Compound & Space group & Case & Method & Remark & Result \\
\hline
LaCoC$_2$ & P4$_1$, #76 & - & r²SCAN+rVV10 & - & calculated gap between filled and empty levels 0.041 eV \\
Hf$_4$Sb$_2$AsP & P$\bar{3}$m1, #164 & neutral As self-interstitial (As$_\text{i}$), 32-atom supercell, referenced to the pure elements & hybrid DFT (HSE06) & doubtful: it includes the strain energy of another functional's geometry & defect formation energy 3.59 eV \\
ZrTi2Pt3Si3 & P3m1 & (11-20) surface, 8.4 Å film & DFT-PBEsol & - & surface energy 2.23 J/m² \\
Ba$_3$SrN$_2$FBr & Pm, #6 & - & hybrid DFT (HSE06) & - & volume 24.9 Å³ per atom \\
YScN$_2$(110) slab & I4$_1$/amd, #141 & slab thickness = 9.9 Å & HSEsol & - & electron affinity 2.02 eV \\
Mg$_2$AuGa$_2$ & C2/m, #12 & - & hybrid DFT (HSE06) & - & density of states within about 0.4 eV of the Fermi level 0.264 states/eV per atom \\
Ga2AlAs2Sb & Pm & neutral Sb-on-As antisite (site 3 of 4), 24-atom cell & DFT (r2SCAN) & - & mean outward shift of the defect site's first shell of neighbours 0.115 Å; largest shift of a host atom 0.159 Å \\
BaAg$_4$Zn & P$\bar{6}$m2, #187 & - & DFT (r2SCAN) & - & volume 22.2 Å³ per atom \\
Sc$_4$IrCoNi$_2$ & R$\bar{3}$m, #166 & - & DFT (r2SCAN) & - & volume 15.7 Å³ per atom \\
Sn$_2$SSe$_3$ & P3m1, #156 & neutral Sn-on-S antisite defect (SnS) (site 1 of 2), 36-atom supercell, referenced to the pure elements & PBEsol+D3 & doubtful: it includes the strain energy of another functional's geometry & defect formation energy 1.23 eV \\
V2Cl3Br3 & P-62m & - & SCAN+rVV10 & - & density of states within about 0.4 eV of the Fermi level 0.489 states/eV per atom; spin polarisation near the Fermi level 99.94 %; largest spin moment on one atom 1.934 μB \\
La$_2$AsSb(110) slab & P4/mmm, #123 & slab thickness = 15.7 Å & r²SCAN+D3(BJ)-ATM & - & density of states within about 0.2 eV of the Fermi level 0.059 states/eV per atom \\